Within r2SCAN+rVV10, tetragonal Mn3Ga (112) covered by hexagonal Ti (10-11) is found to have a shortest interatomic distance across the interface of 2.41 Å.

Within r2SCAN+rVV10, tetragonal HgCdTe2 (100) [zincblende (110)] covered by half-Heusler LiAlSi (110) is found to have an interface separation energy of 0.80 J/m^2, a shortest interatomic distance across the interface of 2.48 Å and an interfacial dipole shift of -0.45 eV.

the tetragonal Cs2HgO2 (001)/hexagonal CdSe (10-10) interface was studied in r2SCAN+rVV10 with HSE06 band edges, where its VBO (Cs2HgO2 − CdSe) equals 0.80 eV and its CBO (Cs2HgO2 − CdSe) equals 2.75 eV.

Within r2SCAN+rVV10, rhombohedral Ga2O3 (01-12) covered by hexagonal Ta2AlC (0001) (remark: this method failed a lab check: work of separation) is found to have an interface separation energy of 3.23 J/m^2.